DFT results

Within r2SCAN+rVV10, Te(SiMe3)2 adsorbed on α-cristobalite SiO2(101) with 4.9 single silanols per nm² (coverage 0.61 per nm², intact) is found to have a shortest nonbonded distance from adsorbate Te to surface H of 2.65 Å and a largest change in Si-Te bond length on adsorption of 0.019 Å.